DFT results

According to r²SCAN+rVV10 on rev-vdW-DF2 geometries, an ordered monolayer of the thiol C12H10S (R-SH → RS* + H*, R = biphenyl-4-yl, H* on a surface anion) on rutile SnO<sub>2</sub>, clean (110) surface (4.66 × 10¹⁴ molecules/cm², 2 per cell) (remark: this kind of calculation missed its lab check; sensitive to the slab's thickness; such changes were mostly too negative; may be far off, as the layer closes the slab's gap) has a coating-induced work function change Δφ from the vacuum level shift under flat-band conditions of -2.09 eV.